Computed values

Ti$_{2}$WMoC$_{4}$ [#12] was studied in r²SCAN, where its lattice constant a equals 10.23 angstrom, its b-axis length equals 3.059 angstrom, its cell length c equals 5.302 angstrom, its crystallographic density D$_{x}$ equals 8.602 g/cm^3, its mean nearest-neighbor separation equals 2.164 angstrom and its angle β between the conventional lattice vectors a and c equals 99.93 deg.
Within r²SCAN, Pb on a lattice site (Pb$_{\mathrm{V}}$) in bcc V (1-in-54 replacement) is found to have a lattice constant a of 2.997 angstrom, an average nearest-neighbor distance at the 8-coordinate dopant site of 2.787 angstrom and an atomic volume change ΔΩ/Ω$_{0}$ of 1.591 %.